PBEsol on r2SCAN geometries run on HfB2 (P6/mmm), Sn migration by the vacancy mechanism, on Hf's site, paired with a vacancy of Hf, rich limits set by the pure elements or spontaneous vacancies, ignoring other compounds (remark: the same calculation in r2SCAN missed its lab check; may not be converged with the cell's size; an upper bound; diffusion in real samples may be far faster) finished: Q with thermal equilibrium vacancies (Hf-rich limit) = 10.33 eV, Q with thermal equilibrium vacancies (B-rich limit) = 7.10 eV
HSE run on rutile SnO₂ (P4₂/mnm, tetragonal), chromium-for-tin substitution (Cr_{Sn}), charge -1, spin 3/2, about D2h symmetry, nucleus: O with 1 Cr at 2.02 Å and 2 Sn at 2.04 Å, 2.02 Å from the atom with the most spin, mean of 2 alike finished: ¹⁷O A_iso = 4.08 MHz, anisotropic part b of the ¹⁷O hyperfine interaction (A∥ = a_iso + 2b) = -0.89 MHz, e²qQ/h for ¹⁷O = 6.53 MHz, electric field gradient asymmetry parameter = 0.19, atomic spin population (Voronoi partitioning) = 0.014 electrons, site-projected net spin of s character (PAW sphere) = -0.002 electrons
r2SCAN+rVV10//rev-vdW-DF2 run on surface reaction CCCH₂CH₂C(O)O_ads → CCCH₂CH₂CO_ads + O_ads on single-crystal Ir(100) (remark: not checked against measurements) finished: ΔEr (each adsorbed species calculated separately) = -0.29 eV
r²SCAN run on MoC (P-6m2), (10-10) surface, WC-type structure, 17.7 Å slab, with a stepped cut in a cell of 5.64 × 5.82 Å, on one of the slab's two faces, for the Mo atom 0.67 Å below the outermost atom finished: QTAIM atomic charge = 1.29 e, nearest Mo–C separation = 2.054 angstrom
RPBE//rev-vdW-DF2 run on the reaction RuO4* → RuO3* + O* on Ru/Si-terminated CsCl-type RuSi(110) precovered with 6.2 Cl per nm², 0.97 nm² cell (remark: the saddle has no imaginary mode on a rigid slab; the surface itself rearranges; the layer rearranges into a higher form than its reference, and a lower one may exist; the search may have missed a lower arrangement of the layer) finished: TS energy vs. gas-phase reactant = -1.38 eV, transition-state destabilisation relative to the clean surface, both energies referenced to the gas (positive = less stable) = 0.93 eV
LAK on r2SCAN geometries run on a-In-Zn-O (cation ratio In:Zn = 1:1), O atom (bonded to 1 In and 3 Zn at 1.92 to 2.16 Å), non-defective cell, melt-quench realization 6 (remark: such values missed their lab check; a learned potential made the glass) finished: ¹⁷O C_Q = -1.71 MHz
r²SCAN run on amorphous In-Ga oxide (In:Ga = 1:5), Ga atom (with a share of the trapped electrons; neighbours O at 1.85, 1.86 and 1.90 Å; nearest metal In at 2.60 Å; 3.16 Å from the defect) at interstitial H (charge -1; as a hydroxyl; nearest metals Ga at 2.6 Å, In at 2.7 Å, Ga at 2.8 Å, Ga at 2.9 Å and Ga at 3.2 Å) (remark: not checked against measurements; a learned potential made the glass; metals trap two of the electrons, and in HSE06 such forms are almost never as stable as charge +1; includes a lasting rearrangement of the glass; without the cell's charged background, about 0.2 eV higher per unit of positive charge; with the core hole its sign may differ) finished: Ga 1s binding energy shift in the initial-state approximation, relative to the Ga mean in the pristine film = -0.40 eV, Ga 1s binding energy shift in the initial-state approximation, relative to the same atom without the defect = -0.17 eV
rev-vdW-DF2 run on SiH3SiHSiH3 adsorbed on Si-terminated IrSi(011) (axes b < a < c) precovered with 8.9 Cl per nm², 1.57 nm² cell (remark: the layer rearranges into a higher form than its reference, and a lower one may exist) finished: d(Si_ads–Ir_surf), shortest = 2.40 angstrom, d(H_ads–Ir_surf), shortest = 1.78 angstrom, shortest adsorbate-surface Si-Si bond length = 2.85 angstrom, d(H_ads–Si_surf), shortest = 1.69 angstrom, longest Si-H bond length in the adsorbate = 1.67 angstrom, maximum Si–Si bond distance in the adsorbate = 2.38 angstrom